Computed values

Q: What does r²SCAN+rVV10 give for BiBO3 [P32]?
A: The net magnetic moment is 0.00 μB/atom.